Simulation summary

* O on Re(0001) under +6.5% strain: r2SCAN (our DFT code) O adsorption energy at 1/4 ML coverage -4.16 eV, ΔE_ads(O, 1/4 → 1/2 ML) -4.05 eV, differential O adsorption energy from 1/2 to 1 ML -3.58 eV, vertical vibrational frequency of oxygen at a coverage of 1/4 monolayer 476 cm⁻¹
* oxygen on a monolayer of Ir on Pt on Pd(111) at +4% strain: the mean of r2SCAN and BEEF-vdW O adsorption energy at 1/4 ML coverage -2.56 eV, ΔE_ads(O, 1/4 → 1/2 ML) -1.73 eV, differential O adsorption energy from 1/2 to 1 ML -1.30 eV, work function at 1/4 ML relative to the clean surface -0.05 eV, vertical vibrational frequency of oxygen at a coverage of 1/4 monolayer 379 cm⁻¹, surface–subsurface layer swap energy with adsorbed O 0.21 eV per atom
* oxygen adsorbed on a single atomic layer of beryllium on cobalt (0001) subjected to -4.8% strain: PET-MAD (a learned potential) O adsorption energy at 1/4 ML coverage -5.08 eV, ΔE_ads(O, 1/4 → 1/2 ML) -5.09 eV, differential O adsorption energy from 1/2 to 1 ML -2.70 eV, vertical vibrational frequency of oxygen at a coverage of 1/4 monolayer 520 cm⁻¹
* O adsorbed on the Ir/Os/Ir(111) sandwich structure: RPA (VASP) O adsorption energy at 1/4 ML coverage -1.46 eV, ΔE_ads(O, 1/4 → 1/2 ML) -1.00 eV, differential O adsorption energy from 1/2 to 1 ML -0.0534 eV